DFT results

According to HSE06, HfTiO4 in I-4m2 has a calculated Eg (direct) of 4.104 eV.
According to DD-RSH-CAM, rhombohedral barium bismuth bromide Ba2BiBr in #166 (fixed Ba2BiI cell) has a calculated Eg (direct) of 1.756 eV.
According to HSE06, orthorhombic ordered Hg0.4Cd0.6Se0.8Te0.2 in #44 (biaxially strained by +1% in the (100) plane) has a calculated Eg (direct) of 0.575 eV.
According to HSE06, tetragonal PbGeSi4N8 in #82 (strained +1.5% in shear between [100] and [001]) has a calculated Eg (direct) of 3.588 eV, a strain energy Es of 1.259 meV per atom and a tangential stress of 2.397 GPa.
At the PBEsol level, orthorhombic Sc2Se3 (scandium sesquiselenide) in #70 shows a calculated Eg (direct) of 0.397 eV. In the lab, it shows a band gap of 2.13 eV.
At the HSE06 level, orthorhombic ordered AlP0.4As0.2Sb0.4 in #44 shows a calculated Eg (direct) of 1.527 eV.
At the rVV10+U level, Zn2SnSiP4 in I-4 shows a calculated Eg (direct) of 1.389 eV.
At the HSE06 level, monoclinic Ba2ZnAsBi in #11 (biaxially strained by -2% in the (010) plane) shows a calculated Eg (direct) of 0.791 eV, a strain energy Es of 5.064 meV per atom and a mean in-plane stress σ∥ (positive = tensile) of -1.109 GPa.